Calculated properties

At the LAK on r2SCAN geometries level, an In atom (neighbours O at 2.01, 2.10, 2.18, 2.22 and 2.22 Å; nearest metal Zn at 2.99 Å; 5.12 Å from the defect) at an O vacancy (charge +1; the missing O was bonded to 3 In; nearest metals In at 2.3 Å, In at 2.4 Å, In at 2.8 Å, In at 3.0 Å and In at 3.2 Å) in amorphous In-Zn oxide (In:Zn = 5:1) (remark: not checked against measurements; a learned potential made the glass; it may ionize in a larger cell; the isotropic part lacks core polarization; this form is never the stable one in HSE06) shows a ¹¹⁵In isotropic hyperfine coupling constant of 83.0 MHz, a principal value of A(¹¹⁵In) with the smallest magnitude of 81.0 MHz, a ¹¹⁵In HFCC (intermediate-magnitude principal component) of 82.0 MHz and an A_max(¹¹⁵In) (hyperfine principal value of largest magnitude) of 85.0 MHz.
According to r2SCAN+rVV10, H2 adsorbed on a full inhibitor layer of butylphosphonic acid (bound by BuPO3H2 + OH* → PC4H10O3* + H2O; 4.5 per nm²) on hydroxylated m-ZrO₂(1̄11) surface (4.5 bridging OH/nm²) (cell footprint 1.33 nm²) (remark: the reference surface relaxed to a lower form) has a min. d(H···H) between adsorbate and surface of 2.65 angstrom and a net charge of the adsorbed molecule by Bader charge analysis of 0.00 e.